Computed values

Within r²SCAN, Ag5InF8 (C2/m) (remark: has imaginary modes) is found to have an ε∞ of 3.12, a refr. index of 1.77, a Δn of 0.037, a normal-incidence reflectance below the band gap of 0.077, an electronic polarizability αe of 21.6 Å³ per formula unit and a highest infrared-active longitudinal optical mode frequency of 458 1/cm.

Within HSE, strontium calcium selenide (SrCa3Se4) (Cmmm) is found to have an ε∞ of 4.92, a refr. index of 2.22, a Δn of 0.003, a normal-incidence reflectance below the band gap of 0.143 and an electronic polarizability αe of 29.1 Å³ per formula unit.

Within r2SCAN and r2SCAN+rVV10, BaAg2GeSe4 (I222) is found to have an ε∞ of 7.12, an ε_ionic of 5.04, a refr. index of 2.67, a Δn of 0.258, a normal-incidence reflectance below the band gap of 0.207 and an electronic polarizability αe of 33.8 Å³ per formula unit.

Within r2SCAN and HSE06, Mg2ScCr3S8 (R-3m) is found to have an ε∞ of 6.24, an ε_ionic of 4.34, a refr. index of 2.50, a Δn of 0.090, a normal-incidence reflectance below the band gap of 0.183 and an electronic polarizability αe of 41.5 Å³ per formula unit.

LiGdP4O12 (C2/c) was studied in HSE, where its ε∞ equals 2.56, its refr. index equals 1.60, its Δn equals 0.016, its normal-incidence reflectance below the band gap equals 0.053 and its electronic polarizability αe equals 18.3 Å³ per formula unit.

CaMnF5 (C2/c) was studied in r2SCAN+U and HSE06, where its ε∞ equals 2.16, its ε_ionic equals 3.65, its refr. index equals 1.47, its Δn equals 0.058, its normal-incidence reflectance below the band gap equals 0.036 and its electronic polarizability αe equals 6.76 Å³ per formula unit.

Within r²SCAN, strontium nickel nitride (SrNiN3) (C2/m) is found to have an ε∞ of 6.85, an ε_ionic of 4.04, a refr. index of 2.62, a Δn of 1.169, a normal-incidence reflectance below the band gap of 0.200 and an electronic polarizability αe of 13.4 Å³ per formula unit.

Within r²SCAN, beta-ZrMo2O8 is found to have an ε∞ of 4.55, an ε_ionic of 9.07, a refr. index of 2.13, a Δn of 0.078, a normal-incidence reflectance below the band gap of 0.131 and an electronic polarizability αe of 18.6 Å³ per formula unit.

δ-ZnCl2 was studied in HSE, where its ε∞ equals 2.90, its refr. index equals 1.70, its Δn equals 0.019, its normal-incidence reflectance below the band gap equals 0.067 and its electronic polarizability αe equals 6.70 Å³ per formula unit. When ZnCl2 (α, I-42d) is measured, the refractive index is 1.713 (at 589 nm, higher of two principal indices).

Y2(CN2)3 (C2/m) was studied in r²SCAN, where its ε∞ equals 4.21, its ε_ionic equals 6.46, its refr. index equals 2.05, its Δn equals 0.678, its normal-incidence reflectance below the band gap equals 0.119 and its electronic polarizability αe equals 17.3 Å³ per formula unit.

SrZnFe(PO4)2 (P-1) was studied in r2SCAN+U and HSE06, where its ε∞ equals 2.91, its ε_ionic equals 6.07, its refr. index equals 1.71, its Δn equals 0.043, its normal-incidence reflectance below the band gap equals 0.068 and its electronic polarizability αe equals 14.5 Å³ per formula unit.

nickel manganese oxide (NiMn5O12) (C2/m) was studied in r2SCAN+U+rVV10 and HSE06, where its ε∞ equals 6.84, its ε_ionic equals 6.95, its refr. index equals 2.62, its Δn equals 1.203, its normal-incidence reflectance below the band gap equals 0.200 and its electronic polarizability αe equals 29.3 Å³ per formula unit.